## ordered Fe$_{3}$Si$_{0.5}$Ge$_{0.5}$ in P4/mmm, spin polarization neglected
r²SCAN results
remark: doubtful: it includes the strain energy of another functional's geometry
energy relative to the ferromagnetic start: 650.7 meV per Fe atom

## Ta$_{2}$Nb$_{3}$Ag in Cmmm
HSE results
bulk modulus: 171 GPa